Calculated properties

## In8N3P2As3 in Pm, monoclinic, neutral P monovacancy (V_P) (site 2 of 2), 32-atom cell
HISS results
remark: doubtful
cell spin magnetic moment: 0.500 Bohr magnetons
maximum site-projected spin moment: 0.063 Bohr magnetons

## Cu2ZnGeTe4 in I-4, Fe substituting for Ge, 1 in 4
r2SCAN+rVV10 results
cell spin magnetic moment: 4.002 Bohr magnetons
maximum site-projected spin moment: 3.524 Bohr magnetons

## BaSrCu2S2F2 in P4mm, neutral Cu vacancy, 32-atom cell
HSE06 results
remark: doubtful
cell spin magnetic moment: 0.000 Bohr magnetons
maximum site-projected spin moment: 0.000 Bohr magnetons

## W3MoS5Te3 in P3m1, trigonal, neutral S monovacancy (V_S) (site 1 of 5), 36-atom cell
r2SCAN+rVV10 results
remark: doubtful
cell spin magnetic moment: 0.211 Bohr magnetons
maximum site-projected spin moment: 0.035 Bohr magnetons

## InNbO4 in P2/c, Mo substituting for Nb, 1 in 4
PBEsol results
cell spin magnetic moment: 1 Bohr magnetons

## ZnAl4GeN6 in Cm, neutral Zn-on-Al antisite (site 2 of 2), 36-atom cell
r2SCAN+rVV10 results
cell spin magnetic moment: 1 Bohr magnetons
maximum site-projected spin moment: 0.190 Bohr magnetons

## Mg2VO4 in Fd-3m, Mo substituting for V, 1 in 4
HSE06 results
cell spin magnetic moment: 5 Bohr magnetons
maximum site-projected spin moment: 1.610 Bohr magnetons

## Cs2Sr2AsBi in P4mm, tetragonal, Sn replacing Bi (Sn_Bi), 1 in 4
vdW-DF-cx results
cell spin magnetic moment: 1 Bohr magnetons
maximum site-projected spin moment: 0.503 Bohr magnetons

## KCrS2 in R3m, neutral O interstitial, 28-atom cell
optB88-vdW+U results
cell spin magnetic moment: 21 Bohr magnetons
maximum site-projected spin moment: 3.152 Bohr magnetons

## Ba2ZrPdO6 in Fm-3m, cubic, vanadium replacing Zr, 1 in 4
WC results
remark: doubtful
cell spin magnetic moment: 0.407 Bohr magnetons
maximum site-projected spin moment: 0.091 Bohr magnetons

## Pb5Cd2Se2Te5 in Cm, monoclinic, Sb replacing Te (Sb_Te) (site 4 of 5), 1 in 15
HSE06 results
remark: doubtful
cell spin magnetic moment: 1 Bohr magnetons

## wolframite-type GaTaO4, Zn replacing Ta (Zn_Ta), 1 in 4
r²SCAN results
cell spin magnetic moment: 3 Bohr magnetons
maximum site-projected spin moment: 0.757 Bohr magnetons